With DFT (r2SCAN), we obtain for an In atom (bonded to 6 O at 2.08 to 2.39 Å) in reduced-density amorphous InGaZnO4 (ρ = 5.53 g cm⁻³) (defect-free, quenched sample 6) (remark: such values missed their lab check, which had only other elements; a learned potential made the glass) a ¹¹⁵In quadrupolar coupling constant C_Q of 215 MHz and a η (EFG) of 0.49. Calculations on an In atom (bonded to 6 O at 2.10 to 2.41 Å) in amorphous In-Ga-Zn oxide (In:Ga:Zn = 10:1:1) (defect-free, quenched sample 3) with DFT (r2SCAN) (remark: such values missed their lab check, which had only other elements; a learned potential made the glass) yield a ¹¹⁵In quadrupolar coupling constant C_Q of 234 MHz and a η (EFG) of 0.68. Calculations on an In atom (neighbours O at 2.04, 2.05, 2.14 and 2.18 Å; nearest metal Ga at 3.06 Å; 3.31 Å from the defect) at an O vacancy (charge +2; the missing O was bonded to 2 In and 1 Ga; nearest metals Ga at 2.4 Å, In at 2.6 Å, Ga at 3.2 Å, In at 3.3 Å and Zn at 3.4 Å) in non-crystalline In–Ga–Zn oxide with [In]:[Ga]:[Zn] = 3:1:2 with LAK on r²SCAN geometries (remark: such values missed their lab check, which had only other elements; a learned potential made the glass) yield a ¹¹⁵In quadrupolar coupling constant C_Q of 341 MHz and a η (EFG) of 0.71. Calculations on an In atom (bonded to 7 O; to 6 O without the defect; 3.94 Å from the defect) at interstitial H (charge -1; as H on metal; nearest metals Ga at 1.6 Å, In at 2.2 Å, Ga at 3.0 Å, Zn at 3.0 Å and Ga at 3.3 Å) in non-crystalline In–Ga–Zn oxide with [In]:[Ga]:[Zn] = 2:3:1 with HSE06 on r²SCAN geometries (remark: such values missed their lab check, which had only other elements; a learned potential made the glass; usually not the lowest form at this charge; includes a lasting rearrangement of the glass) yield a ¹¹⁵In quadrupolar coupling constant C_Q of -313 MHz. With LAK on r²SCAN geometries, we obtain for an In atom (bonded to 5 O; 3.77 Å from the defect) at an O vacancy holding one H (charge -1; as H on metal; the missing O was bonded to 3 In and 1 Zn; nearest metals Zn at 1.6 Å, In at 2.1 Å, In at 2.2 Å, In at 3.6 Å and In at 3.7 Å) in non-crystalline In–Ga–Zn oxide with [In]:[Ga]:[Zn] = 4:1:1 (remark: such values missed their lab check, which had only other elements; a learned potential made the glass; it may ionize in a larger cell; metals trap two of the electrons, and in HSE06 such forms are almost never as stable as charge +1; includes a lasting rearrangement of the glass) a ¹¹⁵In quadrupolar coupling constant C_Q of 169 MHz. Calculations on an In atom (with a share of the trapped electrons; neighbours O at 2.11, 2.21, 2.27 and 2.27 Å; nearest metal Ga at 2.58 Å; 4.55 Å from the defect) at interstitial H (charge -1; as a hydroxyl; nearest metals Zn at 2.4 Å, Ga at 2.5 Å, In at 2.5 Å, In at 3.0 Å and Ga at 3.2 Å) in non-crystalline In–Ga–Zn oxide with [In]:[Ga]:[Zn] = 2:2:1 with LAK on r²SCAN geometries (remark: such values missed their lab check, which had only other elements; a learned potential made the glass; it may ionize in a larger cell; metals trap two of the electrons, and in HSE06 such forms are almost never as stable as charge +1) yield a ¹¹⁵In quadrupolar coupling constant C_Q of -342 MHz and a η (EFG) of 0.46. Calculations on an In atom (bonded to 6 O at 2.09 to 2.34 Å) in non-crystalline In–Ga–Zn oxide with [In]:[Ga]:[Zn] = 2:1:1 (defect-free, quenched sample 3) with HSE06 on r²SCAN geometries (remark: such values missed their lab check, which had only other elements; a learned potential made the glass) yield a ¹¹⁵In quadrupolar coupling constant C_Q of -268 MHz. With DFT (r2SCAN), we obtain for an In atom (bonded to 5 O at 2.08 to 2.24 Å) in amorphous In-Ga oxide (In:Ga = 2:1) (defect-free, quenched sample 1) (remark: such values missed their lab check, which had only other elements; a learned potential made the glass) a ¹¹⁵In quadrupolar coupling constant C_Q of 195 MHz and a η (EFG) of 0.26. Calculations on an In atom (bonded to 5 O at 2.08 to 2.24 Å) in amorphous In-Ga oxide (In:Ga = 3:1) (defect-free, quenched sample 1) with HSE06 on r²SCAN geometries (remark: such values missed their lab check, which had only other elements; a learned potential made the glass) yield a ¹¹⁵In quadrupolar coupling constant C_Q of -242 MHz. With HSE06 on r²SCAN geometries, we obtain for an In atom (bonded to 6 O; 2.07 Å from the defect) at an O vacancy (charge +2; the missing O was bonded to 4 In; nearest metals In at 2.1 Å, In at 2.2 Å, In at 2.5 Å, In at 2.7 Å and Ga at 3.7 Å) in a-InGaO (In:Ga = 1:1) (remark: such values missed their lab check, which had only other elements; a learned potential made the glass) a ¹¹⁵In quadrupolar coupling constant C_Q of 111 MHz. Calculations on an In atom (bonded to 6 O at 2.11 to 2.34 Å) in a-InZnO (In:Zn = 2:1) (defect-free, quenched sample 1) with HSE06 on r²SCAN geometries (remark: such values missed their lab check, which had only other elements; a learned potential made the glass) yield a ¹¹⁵In quadrupolar coupling constant C_Q of 199 MHz. Calculations on an In atom (bonded to 6 O at 2.12 to 2.53 Å) in a-InZnO (In:Zn = 5:1) (defect-free, quenched sample 1) with LAK on r²SCAN geometries (remark: such values missed their lab check, which had only other elements; a learned potential made the glass) yield a ¹¹⁵In quadrupolar coupling constant C_Q of 271 MHz. With DFT (r2SCAN), we obtain for an In atom (bonded to 6 O; 2.87 Å from the defect) at interstitial H (charge -1; as a hydroxyl; nearest metals In at 2.9 Å, In at 2.9 Å, In at 2.9 Å, In at 3.0 Å and In at 3.0 Å) in amorphous In2O3 (remark: such values missed their lab check, which had only other elements; a learned potential made the glass; it may ionize in a larger cell; metals trap two of the electrons, and in HSE06 such forms are almost never as stable as charge +1; includes a lasting rearrangement of the glass) a ¹¹⁵In quadrupolar coupling constant C_Q of 211 MHz and a η (EFG) of 0.53. With LAK on r²SCAN geometries, we obtain for an In atom (bonded to 6 O; 3.25 Å from the defect) at interstitial H (charge +1; as a hydroxyl; nearest metals In at 2.6 Å, In at 2.7 Å, Zn at 2.9 Å, In at 3.2 Å and In at 3.3 Å) in non-crystalline In–Ga–Zn oxide with [In]:[Ga]:[Zn] = 4:2:3 (remark: such values missed their lab check, which had only other elements; a learned potential made the glass) a ¹¹⁵In quadrupolar coupling constant C_Q of -95 MHz. With LAK on r²SCAN geometries, we obtain for an In atom (bonded to 5 O; 2.84 Å from the defect) at an O vacancy holding one H (charge +1; as H on metal; the missing O was bonded to 1 In and 2 Zn; nearest metals Zn at 1.8 Å, Zn at 1.9 Å, In at 2.8 Å, Zn at 2.8 Å and Zn at 3.3 Å) in amorphous In-Ga-Zn oxide (In:Ga:Zn = 1:1:2) (remark: such values missed their lab check, which had only other elements; a learned potential made the glass) a ¹¹⁵In quadrupolar coupling constant C_Q of -453 MHz. With DFT (r2SCAN), we obtain for an In atom (bonded to 4 O at 2.04 to 2.12 Å) in non-crystalline In–Ga–Zn oxide with [In]:[Ga]:[Zn] = 5:1:6 (defect-free, quenched sample 4) (remark: such values missed their lab check, which had only other elements; a learned potential made the glass; the sign means little, as η is near 1) a ¹¹⁵In quadrupolar coupling constant C_Q of -233 MHz and a η (EFG) of 0.96. With DFT (r2SCAN), we obtain for an In atom (bonded to 4 O; to 5 O without the defect; 2.16 Å from the defect) at an O vacancy (charge 0; the missing O was bonded to 2 In and 1 Zn; nearest metals In at 1.3 Å, In at 2.2 Å, Zn at 2.8 Å, Ga at 3.2 Å and In at 3.5 Å) in non-crystalline In–Ga–Zn oxide with [In]:[Ga]:[Zn] = 3:1:1 (remark: such values missed their lab check, which had only other elements; a learned potential made the glass; includes a lasting rearrangement of the glass; the sign means little, as η is near 1) a ¹¹⁵In quadrupolar coupling constant C_Q of 272 MHz and a η (EFG) of 0.99.